Simulation summary

Formula & Symmetry & System & Functional & Remark & Result \\
\hline
beta-Ga$_2$O$_3$ & No. 12 & Si–Zn defect pair (Si$_{Ga}$–Zn$_{Ga}$), charge +1, spin 1/2, on the Ga site with 4 O at a mean 1.84 Å and the Ga site with 4 O at a mean 1.84 Å, about C1 symmetry, nucleus: Ga with 4 O at 1.82 to 1.87 Å, 3.26 Å from the atom with the most spin & DD-PBE0 on HSE06 geometries & the sign means little, as η is near 1 & nuclear quadrupole coupling constant (NQCC) of gallium-69 19.5 MHz \\
wurtzite GaN & P63mc & Re on Ga's site, charge +3, spin 1/2, about Cs symmetry, nucleus: Ga with 4 N at 1.91 to 2.08 Å, 3.25 Å from the atom with the most spin, mean of 2 alike & PBEsol on HSE06 geometries & - & nuclear quadrupole coupling constant (NQCC) of gallium-69 41.3 MHz; atomic spin population (Voronoi partitioning) 0.013 electrons \\